{"compound": "ZrSe₂", "system": "2D sheet", "method": "PBEsol", "CBM depth below vacuum [eV]": 5.20}
{"compound": "trigonal Pt₃Zr₂S₂Se₈", "space_group": "P3̄m1", "system": "bromine replacing sulfur, 1 of 6 replaced", "method": "PBE+D3(BJ)", "substitution energy E_sub [eV]": 0.11}
{"compound": "trigonal Ga₂NP", "space_group": "P3m1", "method": "PW91", "density of states within about 0.2 eV of the Fermi energy [states/eV per atom]": 0.077}
{"compound": "trigonal HfBaCs₂S₄", "space_group": "P3̄m1", "method": "WC", "density of states within about 0.4 eV of the Fermi energy [states/eV per atom]": 0.688}
{"compound": "monoclinic SnSi₅GeC₅", "space_group": "Pm", "method": "PET-MAD-S 1.6 (machine-learned potential)", "E_f [eV/atom]": 0.19}
{"compound": "ilmenite TiNiO₃", "space_group": "R3̄", "system": "iron replacing nickel, dopant: Fe, 25%", "method": "r2SCAN", "remark": "not the ground state", "net spin magnetic moment per cell [Bohr magnetons]": 10, "maximum atom-resolved spin moment [Bohr magnetons]": 3.485}
{"compound": "GeSiO4", "space_group": "I41md", "system": "(110) surface, 8.6 Å film", "method": "PBE0", "theoretical E_g^dir [eV]": 5.709}
{"compound": "trigonal GeC", "space_group": "P3m1", "method": "PBEsol", "unit cell dimension a [Å]": 3.224, "unit-cell parameter c [Å]": 13.20}
{"compound": "orthorhombic Pd₂Ir", "space_group": "Cmmm", "method": "PET-OMat-S (machine-learned potential)", "E_f [eV/atom]": 0.12}
{"compound": "trigonal ordered In₀.₅Ga₀.₅Se₀.₇₅Te₀.₂₅", "space_group": "P3m1", "system": "neutral indium-on-tellurium antisite, 32-atom supercell, elemental reference states", "method": "MACE-MPA-0+D3(BJ) (machine-learned potential)", "defect formation energy [eV]": 1.17}
{"compound": "NiP3", "space_group": "Im-3", "system": "neutral P interstitial, 32-atom cell", "method": "PBEsol", "density of states within about 0.4 eV of the Fermi energy [states/eV per atom]": 0.444}
{"compound": "orthorhombic WP(100) slab", "system": "8.5 Å thick film", "method": "LDA", "mean nearest-neighbour (NN) spacing [Å]": 2.421, "slab thickness between the outermost nuclei [Å]": 7.366, "minimum interatomic distance [Å]": 2.392}
{"compound": "cubic ordered AlSb₀.₂₅As₀.₇₅", "space_group": "P4̄3m", "method": "B3PW91", "remark": "doubtful: it includes the strain energy of another functional's geometry", "mixing energy relative to AlSb and AlAs in the F4̄3m structure [meV/atom]": 31.69}
{"compound": "AuMn", "space_group": "Pm-3m", "system": "neutral Au vacancy, 32-atom cell", "method": "PBEsol", "mean radial shift ⟨Δr⟩ of the defect's first neighbours (negative if inward) [Å]": -0.078, "largest atomic shift in the host crystal [Å]": 0.078}
{"compound": "rhombohedral AlIn₄N₂Sb₃(112̄0) slab", "space_group": "R3m", "system": "4.1 Å thick film", "method": "r²SCAN+D3(BJ)-ATM", "remark": "doubtful: it includes the strain energy of another functional's geometry", "γ_surf [J m-2]": 0.28}
{"compound": "AlCu", "space_group": "R-3m", "system": "(11-20) surface, 7.0 Å film", "method": "PBE", "vacuum work function [eV]": 4.43}
{"compound": "Mo2Ga5", "space_group": "P4/mbm", "system": "(100) surface, 13.7 Å film", "method": "LDA", "density of states within about 0.2 eV of the Fermi energy [states/eV per atom]": 0.561}
{"compound": "monoclinic ordered Ga₀.₂₅Al₀.₇₅As₀.₅Sb₀.₂₅P₀.₂₅", "space_group": "Pm", "method": "PBEsol", "density [g cm⁻³]": 3.979, "mean nearest-neighbour (NN) spacing [Å]": 2.443, "unit cell dimension a [Å]": 7.024, "cell parameter along the b axis [Å]": 4.060, "unit-cell parameter c [Å]": 7.031, "∠(a, c) of the conventional cell [degrees]": 109.4}
{"compound": "cubic Na3SbSe4", "space_group": "I-43m", "system": "neutral Na vacancy, 32-atom cell", "method": "PBEsol", "mean radial shift ⟨Δr⟩ of the defect's first neighbours (negative if inward) [Å]": 0.083, "largest atomic shift in the host crystal [Å]": 0.446}
{"compound": "monoclinic Cu₃Co₂IrMoW", "space_group": "Pm", "method": "r2SCAN", "density [g cm⁻³]": 12.83, "mean nearest-neighbour (NN) spacing [Å]": 2.487, "unit cell dimension a [Å]": 5.142, "cell parameter along the b axis [Å]": 4.266, "unit-cell parameter c [Å]": 5.205, "∠(a, c) of the conventional cell [degrees]": 117.8}
{"compound": "rock-salt InN", "space_group": "Fm-3m", "system": "(001) surface, 11.8 Å film", "method": "LDA", "remark": "doubtful", "density of states within about 0.2 eV of the Fermi energy [states/eV per atom]": 0.112}
{"compound": "InAl3O6", "space_group": "R3", "system": "Pb substituting for In, 1 in 4", "method": "LDA", "remark": "doubtful: it includes the strain energy of another functional's geometry", "substitution energy E_sub [eV]": 3.04}
{"compound": "orthorhombic ordered Hf₀.₅Ti₀.₅GeSi", "space_group": "F222", "method": "PBE", "cell volume per atom [Å³ per atom]": 16.2}
{"compound": "Ag2PdO2", "space_group": "Immm", "system": "(010) surface, 4.6 Å film", "method": "r2SCAN", "mean nearest-neighbour (NN) spacing [Å]": 2.144, "slab thickness between the outermost nuclei [Å]": 2.548, "minimum interatomic distance [Å]": 2.039}
{"compound": "trigonal EuGeN₂(112̄0) slab", "space_group": "P3m1", "system": "3.5 Å thick film", "method": "PBEsol", "vacuum work function [eV]": 2.23}
{"compound": "1T-HfS₂", "system": "2D sheet, number of layers: 1", "method": "PBE+D3(BJ)", "harmonic average of the effective mass of holes over crystal directions [m₀]": 0.253}
{"compound": "Ti2HfCN2", "space_group": "Imm2", "system": "Pb substituting for Ti (site 2 of 2), 1 in 10", "method": "r2SCAN", "unit cell dimension a [Å]": 3.148, "cell parameter along the b axis [Å]": 4.411, "unit-cell parameter c [Å]": 9.453, "mean dopant-site bond length (CN = 6) [Å]": 2.364, "relative change in volume per atom [%]": 4.092}
{"compound": "hexagonal Ba₃Rb", "space_group": "P6₃/mmc", "method": "PBEsol", "density of states within about 0.4 eV of the Fermi energy [states/eV per atom]": 1.596, "maximum phonon frequency at Γ (simulation cell) [1/cm]": 72.86}
{"compound": "tetragonal SnPbO₂", "space_group": "P4mm", "system": "2D sheet, number of layers: 1", "method": "LDA", "remark": "doubtful", "CBM depth below vacuum [eV]": 2.02}
{"compound": "orthorhombic ordered Rb₀.₅K₀.₅CuO₂(010) slab", "space_group": "Amm2", "system": "11.7 Å thick film", "method": "PBEsol", "mean nearest-neighbour (NN) spacing [Å]": 2.028, "slab thickness between the outermost nuclei [Å]": 9.532, "minimum interatomic distance [Å]": 1.818}
{"compound": "MgScAlO4", "space_group": "R3m", "system": "Sn substituting for Al, under +0.5% of biaxial strain in the (0001) plane (on the ordered crystal's own axes), 1 in 4", "method": "PBEsol", "remark": "doubtful", "net spin magnetic moment per cell [Bohr magnetons]": 0.122, "maximum atom-resolved spin moment [Bohr magnetons]": 0.026}
{"compound": "rhombohedral CuPdSi₃Ge", "space_group": "R3m", "method": "PBE", "cell volume per atom [Å³ per atom]": 16.3}